{"compound": "O + O system (two neutral atoms in free space)", "system": "putative electronic ground state", "method": "scalar-relativistic r²SCAN", "gap from the lowest to the next electron configuration found with the atoms 0.6 Å apart [eV]": 0.71}
{"compound": "pair of neutral Na and In atoms in vacuum", "system": "putative electronic ground state", "method": "scalar-relativistic r²SCAN", "gap from the lowest to the next electron configuration found with the atoms 0.4 Å apart [eV]": 0.24, "gap from the lowest to the next electron configuration found with the atoms 0.45 Å apart [eV]": 0.22, "gap from the lowest to the next electron configuration found with the atoms 0.8 Å apart [eV]": 0.20, "gap from the lowest to the next electron configuration found with the atoms 0.9 Å apart [eV]": 0.04, "gap from the lowest to the next electron configuration found with the atoms 1.1 Å apart [eV]": 0.93, "gap from the lowest to the next electron configuration found with the atoms 1.2 Å apart [eV]": 0.75}
{"compound": "pair of neutral H and Hf atoms in vacuum", "system": "putative electronic ground state", "method": "scalar-relativistic r²SCAN", "gap from the lowest to the next electron configuration found with the atoms 0.07 Å apart [eV]": 0.06, "gap from the lowest to the next electron configuration found with the atoms 0.1 Å apart [eV]": 0.11, "gap from the lowest to the next electron configuration found with the atoms 0.125 Å apart [eV]": 0.11, "gap from the lowest to the next electron configuration found with the atoms 0.15 Å apart [eV]": 0.01, "gap from the lowest to the next electron configuration found with the atoms 0.25 Å apart [eV]": 0.04, "gap from the lowest to the next electron configuration found with the atoms 0.3 Å apart [eV]": 0.10}
{"compound": "pair of neutral K and As atoms in vacuum", "system": "putative electronic ground state", "method": "scalar-relativistic r²SCAN", "gap from the lowest to the next electron configuration found with the atoms 0.2 Å apart [eV]": 0.96, "gap from the lowest to the next electron configuration found with the atoms 0.25 Å apart [eV]": 0.15, "gap from the lowest to the next electron configuration found with the atoms 0.3 Å apart [eV]": 0.94, "gap from the lowest to the next electron configuration found with the atoms 0.35 Å apart [eV]": 0.94, "gap from the lowest to the next electron configuration found with the atoms 0.45 Å apart [eV]": 0.39, "gap from the lowest to the next electron configuration found with the atoms 0.5 Å apart [eV]": 0.83}
{"compound": "pair of neutral Br and La atoms in vacuum", "system": "putative electronic ground state", "method": "scalar-relativistic r²SCAN", "gap from the lowest to the next electron configuration found with the atoms 0.35 Å apart [eV]": 0.12, "gap from the lowest to the next electron configuration found with the atoms 0.45 Å apart [eV]": 0.14, "gap from the lowest to the next electron configuration found with the atoms 0.5 Å apart [eV]": 0.75, "gap from the lowest to the next electron configuration found with the atoms 0.7 Å apart [eV]": 0.40, "gap from the lowest to the next electron configuration found with the atoms 1 Å apart [eV]": 0.56, "gap from the lowest to the next electron configuration found with the atoms 1.1 Å apart [eV]": 0.12}
{"compound": "pair of neutral Ne and Ge atoms in vacuum", "system": "putative electronic ground state", "method": "scalar-relativistic r²SCAN", "gap from the lowest to the next electron configuration found with the atoms 0.15 Å apart [eV]": 0.92, "gap from the lowest to the next electron configuration found with the atoms 0.45 Å apart [eV]": 0.94, "gap from the lowest to the next electron configuration found with the atoms 0.5 Å apart [eV]": 0.54, "gap from the lowest to the next electron configuration found with the atoms 0.6 Å apart [eV]": 0.51, "gap from the lowest to the next electron configuration found with the atoms 0.7 Å apart [eV]": 0.12, "gap from the lowest to the next electron configuration found with the atoms 2.2 Å apart [eV]": 0.89}
{"compound": "pair of neutral Be and Xe atoms in vacuum", "system": "putative electronic ground state", "method": "scalar-relativistic r²SCAN", "gap from the lowest to the next electron configuration found with the atoms 0.6 Å apart [eV]": 0.02, "gap from the lowest to the next electron configuration found with the atoms 0.7 Å apart [eV]": 0.19, "gap from the lowest to the next electron configuration found with the atoms 0.8 Å apart [eV]": 0.39, "gap from the lowest to the next electron configuration found with the atoms 0.9 Å apart [eV]": 0.61, "gap from the lowest to the next electron configuration found with the atoms 1 Å apart [eV]": 0.31, "gap from the lowest to the next electron configuration found with the atoms 1.1 Å apart [eV]": 0.10}
{"compound": "an isolated pair of neutral Mo and Te atoms", "system": "lowest electronic state found", "method": "scalar-relativistic r²SCAN", "gap from the lowest to the next electron configuration found with the atoms 0.45 Å apart [eV]": 0.29, "gap from the lowest to the next electron configuration found with the atoms 0.6 Å apart [eV]": 0.65, "gap from the lowest to the next electron configuration found with the atoms 0.9 Å apart [eV]": 0.24, "gap from the lowest to the next electron configuration found with the atoms 1 Å apart [eV]": 0.52, "gap from the lowest to the next electron configuration found with the atoms 1.1 Å apart [eV]": 0.40, "gap from the lowest to the next electron configuration found with the atoms 1.2 Å apart [eV]": 0.06}
{"compound": "pair of neutral Fe and Kr atoms in vacuum", "system": "putative electronic ground state", "method": "scalar-relativistic r²SCAN", "gap from the lowest to the next electron configuration found with the atoms 1.2 Å apart [eV]": 0.04, "gap from the lowest to the next electron configuration found with the atoms 1.3 Å apart [eV]": 0.07, "gap from the lowest to the next electron configuration found with the atoms 1.4 Å apart [eV]": 0.07, "gap from the lowest to the next electron configuration found with the atoms 1.5 Å apart [eV]": 0.07, "gap from the lowest to the next electron configuration found with the atoms 1.6 Å apart [eV]": 0.05, "gap from the lowest to the next electron configuration found with the atoms 1.8 Å apart [eV]": 0.21}
{"compound": "an isolated pair of neutral S and Tl atoms", "system": "lowest electronic state found", "method": "scalar-relativistic r²SCAN", "gap from the lowest to the next electron configuration found with the atoms 2.2 Å apart [eV]": 0.62}
{"compound": "an isolated pair of neutral Al and Ca atoms", "system": "lowest electronic state found", "method": "scalar-relativistic r²SCAN", "gap from the lowest to the next electron configuration found with the atoms 0.15 Å apart [eV]": 0.59, "gap from the lowest to the next electron configuration found with the atoms 0.2 Å apart [eV]": 0.52, "gap from the lowest to the next electron configuration found with the atoms 0.25 Å apart [eV]": 0.37, "gap from the lowest to the next electron configuration found with the atoms 0.3 Å apart [eV]": 0.14, "gap from the lowest to the next electron configuration found with the atoms 0.35 Å apart [eV]": 0.37, "gap from the lowest to the next electron configuration found with the atoms 0.45 Å apart [eV]": 0.40}
{"compound": "pair of neutral Ni and Hg atoms in vacuum", "system": "putative electronic ground state", "method": "scalar-relativistic r²SCAN", "gap from the lowest to the next electron configuration found with the atoms 0.35 Å apart [eV]": 0.23, "gap from the lowest to the next electron configuration found with the atoms 0.4 Å apart [eV]": 0.40, "gap from the lowest to the next electron configuration found with the atoms 0.45 Å apart [eV]": 0.19, "gap from the lowest to the next electron configuration found with the atoms 0.8 Å apart [eV]": 0.69, "gap from the lowest to the next electron configuration found with the atoms 0.9 Å apart [eV]": 0.19, "gap from the lowest to the next electron configuration found with the atoms 1 Å apart [eV]": 0.61}
{"compound": "an isolated pair of neutral Sr and Bi atoms", "system": "lowest electronic state found", "method": "scalar-relativistic r²SCAN", "gap from the lowest to the next electron configuration found with the atoms 0.45 Å apart [eV]": 0.63, "gap from the lowest to the next electron configuration found with the atoms 0.5 Å apart [eV]": 0.37, "gap from the lowest to the next electron configuration found with the atoms 0.6 Å apart [eV]": 0.55, "gap from the lowest to the next electron configuration found with the atoms 0.7 Å apart [eV]": 0.46, "gap from the lowest to the next electron configuration found with the atoms 1.1 Å apart [eV]": 0.87, "gap from the lowest to the next electron configuration found with the atoms 1.2 Å apart [eV]": 0.50}
{"compound": "pair of neutral Ge and Ta atoms in vacuum", "system": "putative electronic ground state", "method": "scalar-relativistic r²SCAN", "gap from the lowest to the next electron configuration found with the atoms 1.6 Å apart [eV]": 0.79, "gap from the lowest to the next electron configuration found with the atoms 1.8 Å apart [eV]": 0.45, "gap from the lowest to the next electron configuration found with the atoms 2 Å apart [eV]": 0.01, "gap from the lowest to the next electron configuration found with the atoms 2.2 Å apart [eV]": 0.05}
{"compound": "pair of neutral Nb and Te atoms in vacuum", "system": "putative electronic ground state", "method": "scalar-relativistic r²SCAN", "gap from the lowest to the next electron configuration found with the atoms 1.5 Å apart [eV]": 0.15, "gap from the lowest to the next electron configuration found with the atoms 1.6 Å apart [eV]": 0.79, "gap from the lowest to the next electron configuration found with the atoms 1.8 Å apart [eV]": 0.75, "gap from the lowest to the next electron configuration found with the atoms 2 Å apart [eV]": 0.31, "gap from the lowest to the next electron configuration found with the atoms 2.2 Å apart [eV]": 0.79, "gap from the lowest to the next electron configuration found with the atoms 2.4 Å apart [eV]": 0.67}
{"compound": "pair of neutral Ge and Lu atoms in vacuum", "system": "putative electronic ground state", "method": "scalar-relativistic r²SCAN", "gap from the lowest to the next electron configuration found with the atoms 1.8 Å apart [eV]": 0.86, "gap from the lowest to the next electron configuration found with the atoms 2 Å apart [eV]": 0.10, "gap from the lowest to the next electron configuration found with the atoms 2.2 Å apart [eV]": 0.36, "gap from the lowest to the next electron configuration found with the atoms 2.4 Å apart [eV]": 0.02}
{"compound": "pair of neutral Ge and Hf atoms in vacuum", "system": "putative electronic ground state", "method": "scalar-relativistic r²SCAN", "gap from the lowest to the next electron configuration found with the atoms 1.1 Å apart [eV]": 0.30, "gap from the lowest to the next electron configuration found with the atoms 1.2 Å apart [eV]": 0.24, "gap from the lowest to the next electron configuration found with the atoms 1.3 Å apart [eV]": 0.12, "gap from the lowest to the next electron configuration found with the atoms 1.4 Å apart [eV]": 0.04, "gap from the lowest to the next electron configuration found with the atoms 1.5 Å apart [eV]": 0.22, "gap from the lowest to the next electron configuration found with the atoms 1.6 Å apart [eV]": 0.27}
{"compound": "Pt + Pt system (two neutral atoms in free space)", "system": "putative electronic ground state", "method": "scalar-relativistic r²SCAN", "gap from the lowest to the next electron configuration found with the atoms 1.4 Å apart [eV]": 0.95, "gap from the lowest to the next electron configuration found with the atoms 1.5 Å apart [eV]": 0.99, "gap from the lowest to the next electron configuration found with the atoms 1.6 Å apart [eV]": 0.80, "gap from the lowest to the next electron configuration found with the atoms 1.8 Å apart [eV]": 0.48, "gap from the lowest to the next electron configuration found with the atoms 2 Å apart [eV]": 0.32, "gap from the lowest to the next electron configuration found with the atoms 2.2 Å apart [eV]": 0.23}
{"compound": "pair of neutral Ca and Hg atoms in vacuum", "system": "putative electronic ground state", "method": "scalar-relativistic r²SCAN", "gap from the lowest to the next electron configuration found with the atoms 1.6 Å apart [eV]": 0.18, "gap from the lowest to the next electron configuration found with the atoms 1.8 Å apart [eV]": 0.23, "gap from the lowest to the next electron configuration found with the atoms 2 Å apart [eV]": 0.55, "gap from the lowest to the next electron configuration found with the atoms 2.2 Å apart [eV]": 0.29, "gap from the lowest to the next electron configuration found with the atoms 2.4 Å apart [eV]": 0.02, "gap from the lowest to the next electron configuration found with the atoms 2.6 Å apart [eV]": 0.23}
{"compound": "an isolated pair of neutral Mn and Tl atoms", "system": "lowest electronic state found", "method": "scalar-relativistic r²SCAN", "gap from the lowest to the next electron configuration found with the atoms 0.3 Å apart [eV]": 0.12, "gap from the lowest to the next electron configuration found with the atoms 0.5 Å apart [eV]": 0.58, "gap from the lowest to the next electron configuration found with the atoms 0.6 Å apart [eV]": 0.77, "gap from the lowest to the next electron configuration found with the atoms 0.7 Å apart [eV]": 0.78, "gap from the lowest to the next electron configuration found with the atoms 0.8 Å apart [eV]": 0.86, "gap from the lowest to the next electron configuration found with the atoms 0.9 Å apart [eV]": 0.71}
{"compound": "pair of neutral Al and Ta atoms in vacuum", "system": "putative electronic ground state", "method": "scalar-relativistic r²SCAN", "gap from the lowest to the next electron configuration found with the atoms 2 Å apart [eV]": 0.05, "gap from the lowest to the next electron configuration found with the atoms 2.2 Å apart [eV]": 0.12, "gap from the lowest to the next electron configuration found with the atoms 2.4 Å apart [eV]": 0.01}
{"compound": "pair of neutral Rh and Pb atoms in vacuum", "system": "putative electronic ground state", "method": "scalar-relativistic r²SCAN", "gap from the lowest to the next electron configuration found with the atoms 1.4 Å apart [eV]": 0.10, "gap from the lowest to the next electron configuration found with the atoms 1.5 Å apart [eV]": 0.47, "gap from the lowest to the next electron configuration found with the atoms 1.6 Å apart [eV]": 0.83, "gap from the lowest to the next electron configuration found with the atoms 2 Å apart [eV]": 0.49, "gap from the lowest to the next electron configuration found with the atoms 2.2 Å apart [eV]": 0.16, "gap from the lowest to the next electron configuration found with the atoms 2.4 Å apart [eV]": 0.02}
{"compound": "an isolated pair of neutral H and Cs atoms", "system": "lowest electronic state found", "method": "scalar-relativistic r²SCAN", "gap from the lowest to the next electron configuration found with the atoms 0.25 Å apart [eV]": 0.01, "gap from the lowest to the next electron configuration found with the atoms 0.3 Å apart [eV]": 0.01, "gap from the lowest to the next electron configuration found with the atoms 0.45 Å apart [eV]": 0.12, "gap from the lowest to the next electron configuration found with the atoms 0.5 Å apart [eV]": 0.45, "gap from the lowest to the next electron configuration found with the atoms 0.6 Å apart [eV]": 0.29, "gap from the lowest to the next electron configuration found with the atoms 0.7 Å apart [eV]": 0.17}
{"compound": "pair of neutral Co and Sb atoms in vacuum", "system": "putative electronic ground state", "method": "scalar-relativistic r²SCAN", "gap from the lowest to the next electron configuration found with the atoms 0.35 Å apart [eV]": 0.08, "gap from the lowest to the next electron configuration found with the atoms 0.45 Å apart [eV]": 0.59, "gap from the lowest to the next electron configuration found with the atoms 0.7 Å apart [eV]": 0.50, "gap from the lowest to the next electron configuration found with the atoms 0.8 Å apart [eV]": 0.32, "gap from the lowest to the next electron configuration found with the atoms 0.9 Å apart [eV]": 0.45, "gap from the lowest to the next electron configuration found with the atoms 1 Å apart [eV]": 0.22}
{"compound": "pair of neutral Sc and Ti atoms in vacuum", "system": "putative electronic ground state", "method": "scalar-relativistic r²SCAN", "gap from the lowest to the next electron configuration found with the atoms 2 Å apart [eV]": 0.04}
{"compound": "pair of neutral Al and Hg atoms in vacuum", "system": "putative electronic ground state", "method": "scalar-relativistic r²SCAN", "gap from the lowest to the next electron configuration found with the atoms 0.25 Å apart [eV]": 0.46, "gap from the lowest to the next electron configuration found with the atoms 0.35 Å apart [eV]": 0.07, "gap from the lowest to the next electron configuration found with the atoms 0.5 Å apart [eV]": 0.29, "gap from the lowest to the next electron configuration found with the atoms 0.8 Å apart [eV]": 0.33, "gap from the lowest to the next electron configuration found with the atoms 0.9 Å apart [eV]": 0.24, "gap from the lowest to the next electron configuration found with the atoms 1.1 Å apart [eV]": 0.69}
{"compound": "pair of neutral C and V atoms in vacuum", "system": "putative electronic ground state", "method": "scalar-relativistic r²SCAN", "gap from the lowest to the next electron configuration found with the atoms 0.1 Å apart [eV]": 0.21, "gap from the lowest to the next electron configuration found with the atoms 0.125 Å apart [eV]": 0.55, "gap from the lowest to the next electron configuration found with the atoms 0.15 Å apart [eV]": 0.98, "gap from the lowest to the next electron configuration found with the atoms 0.45 Å apart [eV]": 0.62, "gap from the lowest to the next electron configuration found with the atoms 0.5 Å apart [eV]": 0.11, "gap from the lowest to the next electron configuration found with the atoms 0.6 Å apart [eV]": 0.86}
{"compound": "an isolated pair of neutral H and Ba atoms", "system": "lowest electronic state found", "method": "scalar-relativistic r²SCAN", "gap from the lowest to the next electron configuration found with the atoms 0.05 Å apart [eV]": 0.03, "gap from the lowest to the next electron configuration found with the atoms 0.1 Å apart [eV]": 0.11, "gap from the lowest to the next electron configuration found with the atoms 0.125 Å apart [eV]": 0.27, "gap from the lowest to the next electron configuration found with the atoms 0.15 Å apart [eV]": 0.37, "gap from the lowest to the next electron configuration found with the atoms 0.2 Å apart [eV]": 0.80, "gap from the lowest to the next electron configuration found with the atoms 0.4 Å apart [eV]": 0.58}
{"compound": "pair of neutral Ni and La atoms in vacuum", "system": "putative electronic ground state", "method": "scalar-relativistic r²SCAN", "gap from the lowest to the next electron configuration found with the atoms 0.45 Å apart [eV]": 0.39, "gap from the lowest to the next electron configuration found with the atoms 0.5 Å apart [eV]": 0.81, "gap from the lowest to the next electron configuration found with the atoms 0.6 Å apart [eV]": 0.39, "gap from the lowest to the next electron configuration found with the atoms 0.7 Å apart [eV]": 0.32, "gap from the lowest to the next electron configuration found with the atoms 0.8 Å apart [eV]": 0.43, "gap from the lowest to the next electron configuration found with the atoms 0.9 Å apart [eV]": 0.26}
{"compound": "pair of neutral Rb and W atoms in vacuum", "system": "putative electronic ground state", "method": "scalar-relativistic r²SCAN", "gap from the lowest to the next electron configuration found with the atoms 1.4 Å apart [eV]": 0.76, "gap from the lowest to the next electron configuration found with the atoms 1.5 Å apart [eV]": 0.34, "gap from the lowest to the next electron configuration found with the atoms 1.6 Å apart [eV]": 0.02, "gap from the lowest to the next electron configuration found with the atoms 1.8 Å apart [eV]": 0.08, "gap from the lowest to the next electron configuration found with the atoms 2 Å apart [eV]": 0.53, "gap from the lowest to the next electron configuration found with the atoms 2.2 Å apart [eV]": 0.93}
{"compound": "an isolated pair of neutral Ne and Si atoms", "system": "lowest electronic state found", "method": "scalar-relativistic r²SCAN", "gap from the lowest to the next electron configuration found with the atoms 0.1 Å apart [eV]": 0.37, "gap from the lowest to the next electron configuration found with the atoms 2.2 Å apart [eV]": 0.83, "gap from the lowest to the next electron configuration found with the atoms 2.4 Å apart [eV]": 0.53, "gap from the lowest to the next electron configuration found with the atoms 2.6 Å apart [eV]": 0.33, "gap from the lowest to the next electron configuration found with the atoms 2.8 Å apart [eV]": 0.20}
{"compound": "pair of neutral Mg and Ga atoms in vacuum", "system": "putative electronic ground state", "method": "scalar-relativistic r²SCAN", "gap from the lowest to the next electron configuration found with the atoms 1.6 Å apart [eV]": 0.81, "gap from the lowest to the next electron configuration found with the atoms 1.8 Å apart [eV]": 0.32, "gap from the lowest to the next electron configuration found with the atoms 2 Å apart [eV]": 0.13, "gap from the lowest to the next electron configuration found with the atoms 2.2 Å apart [eV]": 0.53, "gap from the lowest to the next electron configuration found with the atoms 2.4 Å apart [eV]": 0.86, "gap from the lowest to the next electron configuration found with the atoms 2.6 Å apart [eV]": 0.60}